A freestanding sheet of ordered InTe0.25S0.75 (+3% equibiaxial in-plane strain) was studied in HSEsol (remark: doubtful), where its VBM depth below vacuum equals 6.1 eV. Within GLLB-SC, trigonal ZnSiN2 (No. 156) is found to have a calculated direct band gap of 1.762 eV. Within DFT-PBEsol, hexagonal HfC (No. 186) is found to have an average volume per atom of 14 Å³ per atom. Within DFT-PBEsol, VNbCN (P3m1) (+1.5% biaxial strain in the (0001) plane) is found to have an average volume per atom of 10 Å³ per atom.